Computed values

DFT-LDA run on (010) orthorhombic BaZn2As2 surface (space group Pnma), 6.3 Å film finished: calculated smallest direct gap = 0.629 eV